DFT results

crystal; space group; case; theory; remark; result
monoclinic HfO2; -; substitutional Ti impurity at the Hf site (Ti_Hf), net spin moment: 1 μB for charge +1, 0 μB for charge 0; HISS; such values missed their lab check; vertical emission energy for radiative capture of an electron by the defect in charge state +1 4.23 eV
beta-N4Si3; P6_3/m; Ir interstitial (Ir_i), net spin moment: 0 μB for charge +3, 1 μB for charge +2; HSE06; such energies were too low in their lab check; "vertical emission energy for radiative capture of an electron by the defect in charge state +3 4.06 eV; vertical photoionisation energy for hole release from charge state +3 1.71 eV"
quartz (O2Si); P3_221; Ir interstitial (Ir_i), net spin moment: 1 μB for charge 0, 0 μB for charge -1; HSE06; such energies were too low in their lab check; "vertical emission energy for radiative capture of an electron by the defect in charge state 0 1.27 eV; vertical optical ionization energy, electron to the conduction band, initial charge state -1 3.86 eV; vertical transition energy for radiative hole capture, initial charge state -1 3.96 eV; vertical photoionisation energy for hole release from charge state 0 6.56 eV"
monoclinic O2Zr; P2_1/c; substitutional Li impurity at the Zr site (Li_Zr), net spin moment: 1 μB for charge 0, 0 μB for charge -1; HISS; "the host also self-traps holes; such values missed their lab check"; "vertical transition energy for radiative hole capture, initial charge state -1 0.39 eV; vertical photoionisation energy for hole release from charge state 0 3.82 eV"
zinc-blende AsGa; -; pair made of a substitutional Si impurity at the Ga site and an As vacancy (Si_Ga–V_As), total magnetic moment 0 μB for q = +2 and 1 μB for q = +1, metastable configuration at q = +2; HSE06; "one charge is never the lowest (negative U); the pair isn't bound at some charges; such energies were too low in their lab check"; "vertical emission energy for radiative capture of an electron by the defect in charge state +2 0.33 eV; vertical photoionisation energy for hole release from charge state +2 1.01 eV"
zinc-blende Si0.5Ge0.5; -; Mn interstitial (Mn_i), ordered alloy, total magnetic moment 5 μB for q = +2 and 4 μB for q = +1; r2SCAN; such energies were too low in their lab check; "vertical emission energy for radiative capture of an electron by the defect in charge state +2 0.66 eV; vertical photoionisation energy for hole release from charge state +2 0.12 eV"
4H-CSi; -; pair made of a Si vacancy and a Si vacancy (V_Si–V_Si), both on k sites of Si, spin moment 2 μB in charge state 0 and 3 μB in charge state -1; HSE06; "the same atoms are lower as another defect; the spin is unsure; may be a broken-symmetry spin state; such energies were too low in their lab check"; "vertical emission energy for radiative capture of an electron by the defect in charge state 0 1.09 eV; vertical optical ionization energy, electron to the conduction band, initial charge state -1 1.86 eV; vertical transition energy for radiative hole capture, initial charge state -1 1.28 eV; vertical photoionisation energy for hole release from charge state 0 2.05 eV"
diamond cubic Si; Fd-3m; substitutional vanadium, net spin moment: 1 μB for charge 0, 2 μB for charge -1; HISS; "the spin is unsure; such values missed their lab check"; "vertical emission energy for radiative capture of an electron by the defect in charge state 0 1.06 eV; vertical optical ionization energy, electron to the conduction band, initial charge state -1 1.14 eV; vertical transition energy for radiative hole capture, initial charge state -1 0.28 eV; vertical photoionisation energy for hole release from charge state 0 0.36 eV"
wurtzite GaN; -; pair made of a substitutional Cd impurity at the Ga site and a N vacancy (Cd_Ga–V_N), net spin moment: 0 μB for charge +2, 1 μB for charge +1; r2SCAN; "one charge is never the lowest (negative U); such energies were too low in their lab check"; "vertical emission energy for radiative capture of an electron by the defect in charge state +2 1.46 eV; vertical photoionisation energy for hole release from charge state +2 0.91 eV"
sapphire (Al2O3); -; Rh interstitial (Rh_i), total magnetic moment 0 μB for q = +3 and 1 μB for q = +2, metastable configuration at q = +3; HSE06; such energies were too low in their lab check; "vertical emission energy for radiative capture of an electron by the defect in charge state +3 3.16 eV; vertical optical ionization energy, electron to the conduction band, initial charge state +2 6.49 eV; vertical transition energy for radiative hole capture, initial charge state +2 1.63 eV; vertical photoionisation energy for hole release from charge state +3 4.96 eV"
hexagonal La2O3; P-3m1; Mn on La's site, net spin 1 μB at charge +3 and 2 μB at charge +2; HSE06; "the spin is unsure; may be a broken-symmetry spin state; such energies were too low in their lab check"; vertical emission energy for radiative capture of an electron by the defect in charge state +3 3.59 eV
β-Ga2O3; C2/m; Mg on Ga's site, on the Ga site with 6 O neighbours at a mean 2.00 Å, net spin 2 μB at charge +1 and 1 μB at charge 0, in a metastable form at charge 0; DD-r2SCAN; such values missed their lab check; vertical emission energy for radiative capture of an electron by the defect in charge state +1 3.11 eV
bixbyite In2O3; Ia-3; Cu on In's site, on the In site with 6 O neighbours at a mean 2.19 Å, net spin 2 μB at charge 0 and 1 μB at charge -1, in a metastable form at charge 0; HISS; such values missed their lab check; "vertical emission energy for radiative capture of an electron by the defect in charge state 0 0.99 eV; vertical optical ionization energy, electron to the conduction band, initial charge state -1 3.07 eV"
HfZrO4; Pc; Pt on Hf's site, net spin 1 μB at charge +1 and 0 μB at charge 0; HISS; "the host also self-traps holes; such values missed their lab check"; "vertical transition energy for radiative hole capture, initial charge state 0 0.32 eV; vertical photoionisation energy for hole release from charge state +1 2.62 eV"
cubic O3Y2; Ia-3; O vacancy (V_O), net spin moment: 0 μB for charge +2, 1 μB for charge +1; HISS; such values missed their lab check; "vertical emission energy for radiative capture of an electron by the defect in charge state +2 1.72 eV; vertical optical ionization energy, electron to the conduction band, initial charge state +1 3.91 eV"
GaInO4Zn; P2/m; F interstitial (F_i), ordered cation arrangement, net magnetization 2 μB (q = +1), 1 μB (q = 0), local-minimum rather than ground-state structure for q = 0; r2SCAN; "the same atoms are lower as another defect; one charge would lose its carrier to a band; such energies were too low in their lab check"; "vertical emission energy for radiative capture of an electron by the defect in charge state +1 1.56 eV; vertical photoionisation energy for hole release from charge state +1 0.23 eV"